Calculated properties

[at 0 K, r²SCAN] Al2GeTe [I-42d]: max. clamped EO coefficient rij = 3.12 pm/V, clamped n³r/ε in the optimal direction (ε parallel to the applied field) = 8.05 pm/V, max. n³r^S = 99.5 pm/V
[at 0 K, r²SCAN+rVV10] ordered ZrSe1.5S1.5 [Pm]: max. clamped EO coefficient rij = 3.53 pm/V, max. n³r^S = 84.4 pm/V, clamped n³r/ε in the optimal direction (ε parallel to the applied field) = 8.77 pm/V
[at 0 K, r²SCAN] Ba3Tm4O9 [R3]: max. clamped EO coefficient rij = 2.98 pm/V, largest clamped electro-optic figure of merit n³r/ε with ε along the field = 1.17 pm/V, clamped (n³r)_max = 22.7 pm/V
[at 0 K, r²SCAN] Ag4(SeO4)Te [P2_13]: max. clamped EO coefficient rij = 2.32 pm/V, clamped n³r/ε in the optimal direction (ε parallel to the applied field) = 3.68 pm/V, max. n³r^S = 41.2 pm/V
[at 0 K, r²SCAN+rVV10] ordered HfSe1.5S1.5 [Pm]: max. clamped EO coefficient rij = 5.01 pm/V, max. n³r^S = 123.2 pm/V, clamped n³r/ε in the optimal direction (ε parallel to the applied field) = 12.46 pm/V